Simulation summary

Compound & Symmetry & Method & Absorption cross section per particle volume (C$_{abs}$/V) for a small sphere immersed in water, 400 to 700 nm [μm²/μm³] & Absorption cross section per particle volume (C$_{abs}$/V) for a small sphere immersed in water, 700 to 1350 nm [μm²/μm³] \\
\hline
BaCuSn$_{4}$ & Cmcm & r²SCAN & 14 & 3.1 \\
ZrTaCo2 & Amm2 & r²SCAN & 10 & 4.0 \\
Y$_{2}$NiZnC & P4/mmm & r²SCAN & 20 & 9.2 \\
In & P6$_{3}$/mmc & r²SCAN & 3.1 & 0.82 \\
SrMg$_{6}$Ag$_{2}$ & P4/mmm & r²SCAN & 11 & 2.3 \\
SrPd$_{5}$As$_{2}$ & Immm & r²SCAN & 22 & 8.1 \\
CaNi$_{2}$Cu$_{4}$ & I4/mmm & r²SCAN & 18 & 5.0 \\
ScZr2Ni4Ge4 & Immm & r²SCAN & 13 & 4.1 \\